First-principles data

Within r²SCAN+rVV10, the reaction Ge2H6 → GeH3* + GeH3* on adsorbate-free Ge(100) with p(2×2) dimer buckling (1.28 nm² supercell) is found to have a Ge-Ge distance at the transition state (a bond that the reaction forms, shorter of two) of 2.66 Å, a Ge-Ge distance at the transition state (a bond that the reaction forms, longer of two) of 2.70 Å, a Ge-Ge separation in the transition state, bond broken in the reaction of 2.66 Å and a minimum possible magnitude of the transition state's imaginary frequency of 133 cm⁻¹.